Computed values

| crystal | space group | case | functional | isotropic surface stress f (tensile positive) [N/m] |
|---|---|---|---|---|
| cubic Ir₃Sn₇ intermetallic | No. 229 | (211) surface, terminated by a half-occupied layer of Sn over 2 Sn | r²SCAN | 1.4 |